First-principles data

Formula  Space group  System  Functional  Result
Na3Pu2Cl8  C2/m  -  r2SCAN+rVV10  Pu magnetic moment 5.08 Bohr magnetons
Mg6PtAg5  Cmmm  -  r2SCAN  B_0 77 GPa
Bi3Te4  R-3m  -  r2SCAN+rVV10  DOS(E_F) 0.47 per eV per atom
Cs3Tl2AgBr9  P-3m1  -  r2SCAN+rVV10  N_6s(E_F) of Tl in states/(eV·Tl atom) 0.22; N_6p(E_F) of Tl in states/(eV·Tl atom) 0.030; N_4d(E_F) of Ag in states/(eV·Ag atom) 0.060; N_4p(E_F) of Br in states/(eV·Br atom) 0.077
BiIrO4  C2/c  193Ir Mössbauer spectrum  r2SCAN  Ir isomer shift relative to Ir metal -0.24 mm/s
C16H14CaN2O4  C2/c  -  r2SCAN+rVV10  elastic constant C11 25.5 GPa; elastic constant C12 10.9 GPa; elastic constant C13 7.0 GPa; elastic constant C22 39.5 GPa; elastic constant C23 17.3 GPa; elastic constant C33 36.5 GPa
Na3PaGe2Se6  C2/m  -  r2SCAN+rVV10  number of electrons in occupied 6d states per Pa atom 2.8; number of electrons in occupied 5f states per Pa atom 1.6; mean energy of the filled protactinium 5f states measured from the valence band edge -1.35 eV; number of electrons in occupied 4s states per Ge atom 1.9; mean energy of the filled germanium 4s states measured from the valence band edge -6.22 eV; number of electrons in occupied 4p states per Ge atom 1.8
Ba(PF6)Cl  R3m  -  r2SCAN  density of states effective mass for electrons 0.64 m_e; effective DOS N_c (T = 300 K) 1.3e+19 per cm³; CB1–CB2 separation 1.03 eV; hole density-of-states effective mass 33 m_e; effective density of states for holes at T = 300 K 4.8e+21 per cm³; energy separation ΔE to the next valence band 0.28 eV
Tl2BaUCl8  Pmmm  -  r2SCAN+rVV10  density of states effective mass for electrons 13 m_e; effective DOS N_c (T = 300 K) 1.1e+21 per cm³; CB1–CB2 separation within the CBM spin channel 0.00 eV; energy separation to the opposite-spin conduction band minimum 0.94 eV; effective hole mass 3.2 m_e; hole density-of-states effective mass 1.7 m_e
Al2C  P63/mmc  -  r2SCAN  energy above the convex hull 101 meV per atom; cohesive energy (E_coh) 5.00 eV/atom; ρ_calc 2.78 g cm⁻³
NbAsO4  P-1  -  r2SCAN  nearest-neighbour bond length d(As–O) 1.76 angstrom; nearest-neighbour bond length d(Nb–O) 1.80 angstrom
V2(PO4)(P2O7)  P-1  -  r2SCAN+U  asymptotic Curie temperature 36 K
Tl2GeOS2  P-1  -  r2SCAN with spin–orbit coupling  valence-band spin splitting 0.00 meV; VB spin-splitting coefficient α 0.00 eV Å; conduction band spin-splitting energy 0.00 meV; conduction-band spin-splitting constant α 0.00 eV Å
Li3Np3TiS8  R-3m  -  r2SCAN  net magnetic moment μ 0.8 μ_B/atom
Cs2Yb2SbP  P4mm  -  r2SCAN+rVV10  volume-normalised absorption cross-section of a small spherical particle in water over 400–700 nm 5.1 μm²/μm³; volume-normalised absorption cross-section of a small spherical particle in water over 700–1350 nm 5.3 μm²/μm³
ScPd2AgAl2  P-3m1  -  r2SCAN  CIE 1976 lightness 77; colour parameter a* 5; CIELAB yellow-blue coordinate b* 11; colour coordinate C* (CIELAB) 12